Ga2AsN [P-4m2] / GGA-PBEsol / bulk modulus B 105 GPa
Nb2TiC3 [P-3m1] / GGA-PBEsol (remark: without LO-TO splitting) / top zone-centre optical mode 645 cm^-1
antifluorite sodium monoxide, -3% uniaxial strain along [001] / PET-OMAD-S (machine-learned potential) / direction-averaged lattice contribution to the thermal conductivity at 300 K 7.802 W m-1 K-1 / κL (⊥ c, 300 K) 7.989 W m-1 K-1 / lattice thermal conductivity parallel to c (300 K) 7.427 W m-1 K-1 / isotopically pure lattice thermal conductivity κ_pure at 300 K, averaged over x, y and z 7.803 W m-1 K-1
AgCuSb2 [P-3m1] / GGA-PBEsol / basal-plane ρλ 9.390 10⁻¹⁶ Ω m²